Calculated properties

* monoclinic Ga2O3, vacant O site paired with interstitial H, 3-fold Ga-coordinated O site, mean distance 1.91 Å, total magnetic moment 0 μB for q = +3 and 1 μB for q = +2, metastable configuration for q = +3: HSE06 hybrid DFT (remark: it has rearranged away from the named sites; one charge is never the lowest (negative U); the pair isn't bound at some charges; from an extrapolated curve; such values missed their lab check) relaxation energy (charge +2, from the geometry of charge +3) 1.92 eV
* hydroxylated (0001) surface of α-Al2O3 at a bridging OH coverage of 15.3 nm⁻², band of the bend of OH bonded to two Al and Mo (the 3rd highest in wavenumber of 4 such; one mode per cell) at the reacting site after the step O-H* + MoOCl4 → O-MoOCl3* + HCl, cell area 1.4 nm²: DFT (PBEsol) (remark: such values missed their lab check in r2SCAN+rVV10; the product may have lower forms) harmonic wavenumber 847 cm-1
* CH3CH + F⁻ channel of DEA to gaseous CH3CHF, parent molecule: 1-fluoroethyl radical: B2GP-PLYP-D3(BJ)//ωB97X-D3(BJ) (remark: not checked against measurements; a ground state's spin is unsure) thermochemical threshold energy at 0 K 1.80 eV
* centrosymmetric orthorhombic (Pbcn) Hf0.5Zr0.5O2 with Al dopants on 12.5% and Nb dopants on 12.5% of the metal sites, fully relaxed, single Hf12Zr12Al4Nb4O64 SQS: HSE06 on r²SCAN+rVV10 geometries (remark: not checked against measurements) energy relative to the polar Pca21 phase -31.5 meV per formula unit